Computed values

* t-Hf0.5Zr0.5O2 (101) slab in vacuum (P42/nmc, 2 cation layers), indexing cell: 3.6 × 3.6 × 5.2 Å, cation order: alternating Hf/Zr planes, adsorbates: none: r2SCAN+rVV10 (remark: this method missed its lab check) percentage change from bulk in the separation of cation layers 1 and 2 (labelled from the surface whose vacuum level is higher) -3.9 %
* a free-standing (001) film of 6 cation layers cut from polar orthorhombic (Pca21) ZrO2, polar axis c, with 2 HCl taken up on each face per 27 Å² cell, faces named by its polarization as cut: r2SCAN+rVV10 (remark: not checked against measurements; the film left that phase as it relaxed, and what it became depends on the search) interlayer relaxation between cation layers 1 and 2 relative to the bulk (numbered from the positive polar surface) -8.3 %, interlayer relaxation between cation layers 2 and 3 relative to the bulk (numbered from the positive polar surface) 6.8 %, interlayer relaxation between cation layers 3 and 4 relative to the bulk (numbered from the positive polar surface) -7.3 %, interlayer relaxation between cation layers 4 and 5 relative to the bulk (numbered from the positive polar surface) 6.8 %, interlayer relaxation between cation layers 5 and 6 relative to the bulk (numbered from the positive polar surface) -8.3 %
* t-HfO2 (101) slab in vacuum (P42/nmc, 5 cation layers), Miller indices refer to a 3.6 × 3.6 × 5.2 Å cell, 1 O per 45 Å² cell on each surface replaced by 2 Cl each: r2SCAN+rVV10 (remark: not checked against measurements) Δd_1,2/d_bulk (cation layers counted from the surface, average of both surfaces) 0.2 %, Δd_2,3/d_bulk (cation layers counted from the surface, average of both surfaces) 0.1 %